First-principles data

* Ca₂BN₂ in I4/mmm: DFT-r2SCAN number of interstitial electrons per formula unit 0.13